First-principles data

HgSb2 (I4122); HSE06 hybrid DFT; electronic density of states near the Fermi level (within about 0.2 eV): 0.153 states/eV per atom
HfZrCuIn (I4/mmm), at 15 GPa; HSE06 hybrid DFT; cell volume per atom: 17.4 Å³/atom
B31 NiSi, -2% uniaxial strain along [001]; r2SCAN meta-GGA; electronic density of states near the Fermi level (within about 0.2 eV): 0.234 states/eV per atom; E(ε) − E(0): 2.161 meV/atom; axial stress under uniaxial loading (tensile positive): -3.102 GPa
LiAg2SbS4 (I-4), -1% uniaxial strain along [110]; r2SCAN meta-GGA; lowest zone-center optical phonon frequency (negative if imaginary): 27.00 cm⁻¹
MnTiF6 (Fm-3m); AM05; lowest zone-center optical phonon frequency (negative if imaginary): -34.11 cm⁻¹
Ta2Sn2S7Se (P3m1); OFR2; computed band gap Eg: 0.00 eV
Ba2RhPd (R3m), +0.75% uniaxial strain along [1-100]; r2SCAN meta-GGA; lowest zone-center optical phonon frequency (negative if imaginary): 47.82 cm⁻¹
YZn2AlSi (Imm2); HSE06 hybrid DFT; ΔHf: -0.42 eV per atom
CaZnOSe (P63mc); SevenNet-0+D3(BJ) (machine-learned potential); C44: 31.58 GPa; ν (Hill average): 0.307; polycrystalline longitudinal elastic wave velocity vl: 5.018 km s⁻¹; isotropic aggregate VS: 2.649 km s⁻¹; θD from the mean sound velocity: 333.5 K
CuAl5 (Pmmm); DFT (PBEsol); lowest zone-center optical phonon frequency (negative if imaginary): 98.08 cm⁻¹
CsICl2 (R-3m); DFT (PBEsol); average ε∞: 3.538; direction-averaged n(0): 1.881; birefringence (ne − no): 0.472 [measured: refractive index 1.637 (at 589 nm, in the basal plane)]
Li2IrIn (F-43m); r2SCAN meta-GGA; electron-phonon coupling constant λ: 0.269; electronic mean free path at T = 300 K: 15.92 nm